First-principles data

r²SCAN run on CuAl2 (θ phase) (211) twin boundary with Ru on Cu sites, most open Cu substitutional site, solute coverage 1/0.74 nm⁻² (remark: not checked against measurements) finished: segregation energy from a substitutional site in bulk CuAl2 (negative if bound) = -0.35 eV